DFT results

Crystal & Symmetry & System & Method & Result \\
\hline
trigonal Al2BP3 & P3m1 & at 3 gigapascals & rSCAN & theoretical band-gap energy 1.26 eV \\
tetragonal BeHg3Te4 & P-4m2 & - & r²SCAN & E_form -0.22 eV atom⁻¹ \\